| crystal | symmetry | system | theory | γ_surf [J/m^2] |
|---|---|---|---|---|
| Br₄Cs₂Mg | I4/mmm, no. 139 | (100) surface, 5.4 Å film | DFT (PBEsol) | 0.1 |